Calculated properties

Ga2Al2PSbAs2 (Pm, No. 6) / GGA-PBEsol / electron effective mass: 0.15 mₑ
urania (UO2) (Fm-3m, No. 225), neutral uranium-site vacancy, cell size N_atoms = 24 / r²SCAN+SOC (remark: doubtful) / DOS within ~0.4 eV of EF: 0.565 states/eV per atom
BaSr2RhO5 (Immm, No. 71), (010) surface, t_film = 8.9 Å / r²SCAN / work function Φ: 3.78 eV
ordered Mg0.25Zn0.75Te (P3m1, No. 156), (11-20) surface, t_film = 4.3 Å / r²SCAN+rVV10 (remark: doubtful: it includes the strain energy of another functional's geometry) / surface energy σ: 0.35 J/m2